DFT results

r2SCAN+rVV10 predicts that K2TeO3 (potassium tellurite) (space group No. 147) has an electrons' distance to the next band at their edge of 1.18 eV, a holes' least distance to the next band, among the states near their edge of 0.29 eV, a hole mass in the lightest direction of 1.55 mₑ, a hole mass in the heaviest direction of 5.02 mₑ, a distance from the holes' edge to the other spin's of 0.00 eV and a holes' distance to the next band at their edge of 0.45 eV.

HSE06 predicts that BiSiAsO6 (space group P312) has a calculated band gap of 4.50 eV.

r2SCAN+rVV10 gives Sc6RuTe2 (space group No. 189) a formation energy of -0.80 eV per atom.

r²SCAN gives WReBe4 (space group No. 186) a net magnetic moment of 0.00 μB per atom.

HSE06 predicts that Ta4Pt5Ge5 (space group No. 82) has a calculated least direct gap of 2.02 eV and a calculated band gap with spin-orbit coupling of 1.64 eV.

When Fe2B (I4/mcm) is measured, the work function is 3.3 eV. r²SCAN gives CuAl2-type diiron boride (112) a work function of 4.02 eV.

HSE06 with spin-orbit coupling gives ZnBe4Te5 (space group I-4) a calculated band gap of 2.44 eV.

r²SCAN predicts that Ti4Ge2C3 (0001) (space group No. 164) (slab: large) has an adsorption energy of H by r2SCAN of -0.22 eV.

r²SCAN predicts that CaIrGe3 (space group I4mm) has a mean energy of a set of vacancies of 1.63 eV.

r2SCAN+rVV10 predicts that the (110) surface of Zn15SnTe16 (space group I-43m) has a surface energy of 0.33 J/m².

r²SCAN gives ScHf7N10 (space group No. 1) a volume of 12.7 Å³ per atom.

Experiment gives MgZn2 (η', distorted Ni2In (B8_2) type, P21/m) a density of 4.34 g/cm³ (density from lattice constants, precipitate in Al-Zn-Mg alloy, electron diffraction). r²SCAN gives eta-MgZn2 (space group No. 194) a density of 5.38 g/cm³, an energy above competing phases of -21 meV/atom, a cohesive energy of 1.71 eV/atom and a states at Fermi level of 0.21 per eV per atom.

HSE06 predicts that BeSiAs2 (space group No. 26) has a volume of 18.8 Å³ per atom.

r2SCAN+rVV10 gives Be2SnSiAs4 (space group No. 7) a volume of 20.4 Å³ per atom.

r²SCAN predicts that KNaAc2N4H4 (space group Cm) has an electronic permittivity by r2SCAN of 4.33.

r²SCAN gives Sr2Gd5As3Te4 (001) (space group No. 139) a surface energy of 0.29 J/m².

r²SCAN gives Hf2Ni3 (space group No. 63) a volume of 14.6 Å³ per atom.

r²SCAN predicts that a neutral vacancy on the oxygen sublattice in K16BiV15O48 (space group No. 6) has a change of the net moment by a vacancy of 0.00 μB.

r²SCAN predicts that Ti3Si2 (space group No. 186) has a bulk modulus of 147 GPa.

r²SCAN predicts that Cs2Rb3Ti8O18 (space group Pm) has a volume of 14.5 Å³ per atom.

HSE06 predicts that La2Si2O7 (lanthanum disilicate) (space group No. 12) has a calculated least direct gap of 6.30 eV.

r²SCAN predicts that Li3ScI6 (space group No. 157) has a net magnetic moment of 0.00 μB per atom.

r2SCAN+rVV10 predicts that Li2MgSnSe4 (space group No. 31) has a volume of 25.4 Å³ per atom.

r²SCAN predicts that HfTaB2C (space group No. 166) has a shear modulus of 234 GPa and a Young's modulus of 552 GPa.

r²SCAN predicts that Mg5NbRh4 (space group No. 65) has a shear modulus of 64 GPa and a Young's modulus of 157 GPa.

HSE06 predicts that AgSbSe (space group No. 62) has a calculated band gap of 0.61 eV.

r²SCAN gives MgTi2N3 (space group P63/mcm) a density of 4.67 g/cm³, an energy above competing phases of 109 meV/atom, a cohesive energy of 5.83 eV/atom and a states at Fermi level of 0.18 per eV per atom.

PBEsol gives Ba2Zr6N9 (space group P-31m) a shear modulus of 91 GPa and a Young's modulus of 229 GPa.

r2SCAN+rVV10 predicts that Al2AsSCl (space group Pmm2) has a calculated band gap of 1.08 eV.

HSE06+D3 predicts that GeSi17C18 (space group No. 8) has a formation energy of -0.31 eV per atom.

r²SCAN gives Na7Bi2Nb5O21 (space group No. 146) a calculated band gap of 2.48 eV.

r²SCAN gives HfZnGa5P7 (101) (space group No. 21) (remark: on (101), C next to Hf, H to P) an energy of CH4's fragments side by side in r2SCAN of -0.86 eV.